Simulation summary

[HSE] zinc-blende GaAs (space group F-43m), interstitial Fe, charge +1, spin 3/2, about C3v symmetry, nucleus: As with 4 Ga at 2.47 to 2.49 Å and 1 Fe at 2.88 Å, 2.88 Å from the atom with the most spin, mean of 3 alike (remark: the isotropic part lacks core polarization; in a test radical the isotropic part was over 25% off the all-electron value): isotropic ⁷⁵As hyperfine coupling a = 23.2 MHz, axial ⁷⁵As hyperfine coupling b (A∥ = a + 2b) = -1.51 MHz